Crystal & Symmetry & System & Method & Remark & Result \\
\hline
As1 N1 Ni2 Sb1 Sr2 & P1, triclinic & - & MACE-MPA-0 (machine-learned potential) & - & energy relative to the composition-weighted average of Sr2Ni2As2N and Sr2Ni2Sb2N in their C2/m forms 15.59 meV atom⁻¹ \\
Ag2GaSnSe4 & I-4 & neutral Ag vacancy (site 2 of 2), 40-atom cell, from the pure elements & HSE06 hybrid DFT & doubtful: it includes the strain energy of another functional's geometry & E_form -0.33 eV \\